First-principles data

Formula, Symmetry, Case, Functional, Lowest optical phonon frequency at Γ (imaginary shown as negative) [cm⁻¹]
CdHgSTe, "P3m1, no. 156", (0001) in-plane biaxial strain of +1.6%, r²SCAN, 19.50
KLaO₂, "R3̄m, no. 166", -, SevenNet-0+D3(BJ) (machine-learned potential), 87.39